ordered MgS0.25Se0.75 (space group No. 38), +3.6% biaxial strain parallel to (001), zero out-of-plane strain; vdW-DF-cx; hole conductivity effective mass (directional harmonic mean) 0.616 m_0
Li8ZrSnO8 (space group No. 38); GGA-PBEsol (remark: doubtful); hole conductivity effective mass (directional harmonic mean) 5.651 m_0